Computed values

Calculations on TaRu₅Ga₄ (P4/mmm, #123) with DFT-r2SCAN yield an average imaginary part of the interband relative permittivity (800–2500 nm) of 21.
With DFT-r2SCAN, we obtain for YTi₅ (P6̄2m, #189) an average imaginary part of the interband relative permittivity (800–2500 nm) of 44.
With DFT-r2SCAN, we obtain for Y₂Ga₂GeSi (Amm2, #38) an average imaginary part of the interband relative permittivity (800–2500 nm) of 34.
With DFT-r2SCAN, we obtain for TiNi₄Al₃ (P4/mmm, #123) an average imaginary part of the interband relative permittivity (800–2500 nm) of 20.